DFT results

According to B2GP-PLYP-D3(BJ)//ωB97X-D3(BJ), the dissociation of an isolated NiCl2(C2H4) molecule into NiCl(C2H4) and Cl⁻ upon capture of a free electron (remark: not checked against measurements; spin-contaminated) has a thermochemical reaction threshold ΔE(0 K) of -1.34 eV.
At the PBEsol + Landauer transport level, the (31-42) twin boundary of HCP Ru (remark: the same calculation in r2SCAN missed its lab check) shows an AR of 0.844 fΩ m², a R̄ of 56.5 % and an area-normalised Landauer conductance, G/A of 0.6694 ×10¹⁵ S/m².
According to rev-vdW-DF2, CH2C(C)CH2 adsorbed on the N-terminated (10-11) surface of ε-TaN has a shortest C–Ta bond length between adsorbate and surface of 2.15 angstrom, a longest carbon-carbon bond length in the adsorbate of 1.49 angstrom and a longest C–H bond in the adsorbed species of 1.10 angstrom.
At the rev-vdW-DF2//r2SCAN+rVV10 level, the reaction H(g) + Cl* → HCl(g) (abstraction by a radical) at a surface Ge atom next to Si on (2×1) phase of Cl-covered Si(001) (2.36 nm² slab cell) (remark: not checked against measurements) shows a precursor-state adsorption energy before reaction (negative = bound) of -0.07 eV, a reaction energy with both reactants and products at infinite separation of -1.03 eV, a pre-desorption reaction energy, from separated reactants to adsorbed products of -1.16 eV and a desorption energy E_des (gaseous product) of 0.13 eV.
At the B2GP-PLYP-D3(BJ)//ωB97X-D3(BJ) level, the NCO⁺ + In(NCO)2 + 2e⁻ fragmentation channel of gas-phase In(NCO)3 under electron impact (remark: not checked against measurements) shows a thermochemical reaction threshold ΔE(0 K) of 15.33 eV.
According to ωB97M-V//ωB97X-D3(BJ), dissociative electron attachment to gas-phase GeH2(CO) yielding GeH(CO)⁻ + H (remark: not checked against measurements) has a thermochemical reaction threshold ΔE(0 K) of 1.50 eV.
According to r2SCAN with semicore states, a Ga atom (bonded to 4 O at 1.79 to 1.89 Å) in amorphous InGaZnO4 generated with a cooling rate of 3 K/ps (pristine, quenched model 3) (remark: such values missed their lab check; a learned potential made the glass) has a C_Q(⁷¹Ga) of -22.8 MHz.
At the DFT (r2SCAN) level, the 13 O atoms (those within 4 Å of the defect) at an O vacancy holding one H (charge +1; as H on metal; the missing O was bonded to 1 In and 2 Ga; nearest metals Ga at 2.0 Å, In at 2.0 Å, Ga at 2.4 Å, Ga at 3.5 Å and Zn at 3.5 Å) in amorphous mixed oxide of indium, gallium and zinc in the atomic proportions 2:3:1 (remark: not checked against measurements; a learned potential made the glass; without the cell's charged background, about 0.2 eV higher per unit of positive charge) shows a mean initial-state chemical shift in O 1s binding energy with respect to the same sites in the defect-free host of 0.12 eV.
According to ωB97M-V without VV10//ωB97X-D3(BJ), gaseous MoOBr (name: bromooxomolybdenum) has a permanent dipole moment (PDM) of 1.65 D.
According to RPBE//rev-vdW-DF2, the elementary step Ir(CH2CHCH2)* + H* ⟶ Ir* + CH3CHCH2* on Al/Ir-terminated IrAl(110) (remark: a much lower path may exist) has a reaction barrier referenced to the separately adsorbed reactants of 1.65 eV.
At the DFT-PBEsol level, the band of the antisymmetric Mo-F stretch of F bonded to Mo (mixed with the skeletal bend at Al bonded to six O; one mode per cell) at the reacting site after the step O-H* + O-MoF5* → (O)2MoF4* + HF (earlier: MoF6 binds at O-H and loses F as HF) on hydroxylated α-Al2O3(0001), with 15.3 bridging OH per nm² (1.4 nm² cell) (remark: the product may have lower forms) shows a mean length of the bonds involved in the stretch of 1.928 angstrom.
According to r2SCAN+rVV10, polar orthorhombic (Pca21) ZrO2 with Zn on 3.12% of the cation sites and W on 3.12% of the cation sites (0 GPa, Zr30ZnWO64 quasirandom supercell, single configuration) (remark: not checked against measurements) has a bulk modulus K (VRH) of 197 GPa and an arithmetic mean of the Voigt and Reuss shear moduli of 103 GPa.
According to r2SCAN-D4/SMD//B3LYP-D4, the aqueous cleavage of the V-O bond of VO(OH)2-OVO(OH)2 (a cluster model of V2O5) by HF with H3O⁺ (3 further explicit waters, etchant at 1 mol/L, its parts already together, a path on which the metal first binds the new group) (remark: this method missed its lab check; includes the metal's uptake of water; the metal may hold too few waters; forms with a further bridge, which can be much lower, were left out) has a free energy of the pre-reaction complex with respect to the isolated reactants at 25 °C of 21.3 kJ/mol, a ΔG‡(TS1) vs. separated reactants (V–F formation + H transfer, 25 °C) of 36.5 kJ/mol, a G(first intermediate) − G(separated reactants) at 25 °C (intermediate with the bond intact and a new non-water group on the metal) of 0.1 kJ/mol, a free energy of the hydrogen-transfer transition state TS2 with respect to the isolated reactants at 25 °C of 27.4 kJ/mol, a ΔG(IM2) relative to isolated reactants (bond unbroken, new metal-bound group other than H₂O, T = 25 °C) of 32.7 kJ/mol and a free energy at 25 °C of the third activated complex (cleavage of the V-O bond) with the separated reactants taken as zero of 50.3 kJ/mol.
At the r2SCAN+rVV10 level, the reaction [C2H3O2]* + HfCp2Me2 → Me* + [C2H3O2]Hf(C5H5)2Me (HfCp2Me2 = bis(cyclopentadienyl)dimethylhafnium) at a full inhibitor layer of acetic acid (bound by AcOH + NH2* → C2H3O2* + NH3; 4.3 per nm²) on a-Si3N4 with 4.3 NH2/nm² and 4.3 NH/nm² (lateral cell area: 1.16 nm²) (remark: not checked against measurements; from a constrained structure, not a true saddle; its edge-sharing tetrahedra may be unusually reactive; one patch of a glass that a learned potential made; other bonds change too; the slab has a lower form; the true top may be higher) shows an ETS − E(separated reactants) of 1.67 eV and a reaction barrier from the adsorbed state of 2.52 eV.
At the r2SCAN-D4//ωB97X-D3(BJ) level, gaseous Mo(OH)3⁻ (triplet, anion of: trihydroxomolybdenum) (remark: the singlet is spin-contaminated, so the true gap is probably about twice this) shows a singlet–triplet electronic energy gap (ES − ET) of 0.47 eV.
According to scalar-relativistic r2SCAN, a pair of neutral F and Zn atoms in vacuum (stationary F atom bombarded by Zn at the stated lab energy, classical treatment, repulsive wall only, lowest state found) (remark: not checked against measurements) has a nuclear stopping cross section per target atom at a projectile energy of 444 eV of 377 eV Å², a nuclear stopping cross section per target atom at a projectile energy of 1332 eV of 649 eV Å², a nuclear stopping cross section per target atom at a projectile energy of 4441 eV of 1030 eV Å² and a nuclear stopping cross section per target atom at a projectile energy of 13324 eV of 1420 eV Å².
At the PBEsol on r2SCAN geometries level, a neutral Al vacancy in TiAl3 (I4/mmm) (rich limits set by the pure elements or spontaneous vacancies, ignoring other compounds) (remark: not checked against measurements) shows a defect formation energy (Ti-rich) of 2.02 eV and a defect formation energy (Al-rich) of 2.55 eV.
At the DFT (r2SCAN) level, the hydrogen–hydrogen complex (H_i–H_i) in diamond (carbon) (charge 0, C3v symmetry, local vibrational mode: the 2nd highest of 3, shared by the defect's H and H) shows a mode frequency (harmonic) of 3668 cm-1, a harmonic vibrational frequency of the doubly deuterated defect (both H → D) of 2680 cm-1 and a harmonic frequency with ¹³C replacing one ¹²C atom 1.01 Å from the defect's H of 3661 cm-1.
According to r2SCAN+rVV10, a free-standing (011) film of 8 cation layers cut from polar orthorhombic (Pca21) HfO2 (polar axis c, with 1 × (O replaced by 2 F) on each face per 37 Å² cell) (remark: not checked against measurements; it may have no barrier to the lower form; only metastable) has a (d_7,8 − d_bulk)/d_bulk for cation planes numbered from the +P face of -21.3 %.
At the CCSD(T)//ωB97X-D3(BJ) level, neutral loss of OH on electron ionization of gaseous PdO(OH) (products: PdO⁺ + OH + 2 e⁻) (remark: not checked against measurements) shows a thermochemical reaction threshold ΔE(0 K) of 11.66 eV.
According to optB88-vdW//rev-vdW-DF2, CoO(EtCp) adsorbed on Co(0001) (remark: the same calculation in rev-vdW-DF2 missed its lab check) has an E_f (vs. Co(s), CH4(g), H2O(g), H2(g)) of 5.53 eV.
At the HSE06 on r2SCAN+rVV10 geometries level, polar o-HfO2 with 6.25% of the cations replaced by Ce (epitaxially strained to the (001) plane of the polar phase at -3% biaxial strain, in its own lowest-energy orientation, single Hf30Ce2O64 SQS) (remark: not checked against measurements) shows a calculated band gap (counting any defect levels) of 4.13 eV.
At the r2SCAN on r2SCAN+rVV10 geometries level, a surface Ru atom (bonded to 6 Al and 4 Ru, and to C of the adsorbate; 0.1 Å above the adsorbate-free surface's top heavy atom; Ru-Al 2.54 to 2.64 Å, Ru-Ru 2.92 to 3.11 Å, Ru-adsorbate C 2.29 Å) beside reacted W(CO)6 (split into C4O4W (on Al and Ru) and 2 × CO (on Ru)) on clean RuAl(110) surface (areal coverage of 1.00 per square nanometer) (remark: other products may be lower) shows an initial-state Bader charge of Ru (no core hole) of -1.60 e and a q_Bader(Ru) with the core hole (hole charge included) of -1.45 e.
According to rev-vdW-DF2, the reaction Cu(iPr-amd)* → Cu(CH3CH(CH2)NC(CH3)NCH(CH3)CH3)* + H* on Al-terminated θ-CuAl2(001) precovered with 6.6 CH3 per nm² (1.83 nm² cell, iPr-amd: N,N'-diisopropylacetamidinate) (remark: the surface itself rearranges; the layer rearranges into a higher form than its reference, and a lower one may exist) has a breaking C-H bond distance at the TS of 1.57 angstrom, an imaginary frequency of the transition state (magnitude, rigid slab) of 1183 cm-1, a Q_ads^TS (Bader, net) of -1.53 e and a ZPVE correction to the forward barrier height of -0.20 eV.
At the r2SCAN molecular dynamics level, one impact of a neutral 6.8 eV Xe atom on bare Pt(111) surface (incident axis tilted 45° from the surface normal, two top-layer Pt atoms 1.30 and 0.93 Å off axis, slab T = 0 K, depth from the top host atom (+ below, − above)) (remark: one trajectory, not a mean) shows a rise in potential energy 1.3 fs into the simulation of -0.06 eV, a rise in potential energy 24 fs into the simulation of -0.10 eV, a rise in potential energy 44.4 fs into the simulation of -0.13 eV, a rise in potential energy 64.9 fs into the simulation of -0.04 eV, a rise in potential energy 85.6 fs into the simulation of 0.39 eV and a rise in potential energy 107.5 fs into the simulation of 1.50 eV.
At the HISS level, the zinc–boron complex (Zn_Si–B_Si) in c-silicon (spin-polarized, total moment 1 μB at charge state 0 and 0 μB at charge state -1) (remark: the spin is unsure; this method missed its lab check) shows a trap level Et − Ev (-/0) of 0.34 eV and a trap depth Ec − Et (-/0) of 1.07 eV.
At the transition-state theory on ωB97M-V//r2SCAN+rVV10 level, the reaction O-[C3H9Si]* + AlCl3 → O-AlCl2* + [C3H9Si]Cl at a full inhibitor layer of (dimethylamino)trimethylsilane (bound by SiMe3(NMe2) + H* → SiC3H9* + C2H7N; 2.8 per nm²), less one molecule per cell, on amorphous SiO2 with 4.1 OH/nm² (at a gas pressure of 10 Pa, in a 1.45 nm² simulation cell) (remark: not checked against measurements; one patch of a glass that a learned potential made; the slab has a lower form; with estimated vibrations) shows a common logarithm of the forward reaction rate coefficient (per second, from the adsorbed state) at 250 °C of -1.2.
According to DFT (r2SCAN), Au on Zr's site in HfZrO4 (P21) (an ordered alloy) has a net atomic charge of Au from Bader analysis, defect charge state +1 of 1.66 e, a net atomic charge of Au from Bader analysis, defect charge state 0 of 1.41 e, a net atomic charge of Au from Bader analysis, defect charge state -1 of 1.22 e, a net atomic charge of Au from Bader analysis, defect charge state -2 of 0.93 e and a net atomic charge of Au from Bader analysis, defect charge state -3 of 0.45 e.
According to vdW-DF2, bis(1-dimethylamino-2-propoxo)nickel adsorbed on bare Cu(111) (molecular adsorption, coverage 0.67 nm⁻²) (remark: partly dissociated, with a bond stretched by over 18%) has a shortest bond from adsorbate Ni to surface Cu of 2.53 angstrom.
According to r2SCAN+rVV10, the reaction Si-H + NH3 → Si-NH2 + H2 of one molecule with one Si-H bond in hydrogenated amorphous SiC with 42 atomic percent hydrogen (simulated as Si40C44H60) (cleavage of one 1.5 Å bond chosen for a low-lying product, between an attacked Si bonded to 1 H and 3 C and a leaving H bonded to 1 Si) (remark: barely checked against measurements; the glass is a bond-switching model; other bonds change too; probably about 0.2 eV too low, to judge by coupled cluster on molecules) has a saddle-point energy (isolated molecule + pristine glass taken as zero) of 1.71 eV.
At the LAK on r2SCAN geometries level, an O atom (neighbours Ga at 1.88 Å (which has 4 O), In at 2.05 Å (5 O), In at 2.18 Å (4 O); 2.8 Å from the defect) at an O vacancy (charge +1; the missing O was bonded to 3 In and 1 Zn; nearest metals Zn at 1.9 Å, In at 2.1 Å, In at 2.4 Å, In at 2.7 Å and Zn at 3.6 Å) in amorphous mixed oxide of indium, gallium and zinc in the atomic proportions 1:1:2 (remark: not checked against measurements; a learned potential made the glass; it may ionize in a larger cell; this form is never the stable one in HSE06) shows a ¹⁷O Fermi contact term of -120 MHz, a principal ¹⁷O hyperfine coupling constant of smallest magnitude of -111 MHz, an intermediate-magnitude principal value of the ¹⁷O hyperfine tensor of -111 MHz and a largest-magnitude ¹⁷O A-tensor principal component of -139 MHz.
According to HSE06 on r2SCAN geometries, an O atom (bonded to 2 Ga and 2 Zn; 3.18 Å from the defect) at an O vacancy (charge +2; the missing O was bonded to 2 In and 1 Ga; nearest metals Ga at 2.4 Å, In at 2.6 Å, Ga at 3.2 Å, In at 3.3 Å and Zn at 3.4 Å) in amorphous In-Ga-Zn oxide (In:Ga:Zn = 3:1:2) (remark: such values missed their lab check; a learned potential made the glass) has a C_Q (e²qQ/h) of ¹⁷O of -2.98 MHz.